| formula | symmetry | method | estimated EC − E_5d(Ce³⁺) [eV] |
|---|---|---|---|
| Li2SrSnS4 | I-42m | r2SCAN+U, at the ground state's structure | 0.54 |
| Tl2LaCl5 | Pnma | r2SCAN+U, at the ground state's structure | 0.78 |
| K2TlGdI6 | C2 | r2SCAN+U, at the ground state's structure | 0.73 |
| apatite-type Ba5(PO4)3Cl | - | r2SCAN+U, at the ground state's structure | 1.92 |
| KGdS2 | R-3m | PBEsol, at the ground state's structure | 0.23 |
| YSGG (Y3Sc2Ga3O12) | - | r2SCAN+U, at the ground state's structure | 0.08 |
| Rb2SrBr4 | Pbam | r2SCAN+U, at the ground state's structure | 1.68 |
| elpasolite Cs2LiYCl6 | Fm-3m | r2SCAN+U, at the ground state's structure | 1.30 |